1. RbKHgTe (F-43m), Sr_K, 1 out of 8: DFT-r2SCAN (remark: doubtful: the moment doesn't fit the electron count, so bands are partly filled on this k-mesh) calculated width of the largest electronic gap close to EF 2.067 eV, calculated energy separation between the highest filled and lowest empty states 0.000 eV
2. GaAlS2Se (Cm), neutral V_Al, 30 atoms/cell: DFT-r2SCAN (remark: doubtful) M_tot per cell 1 μ_B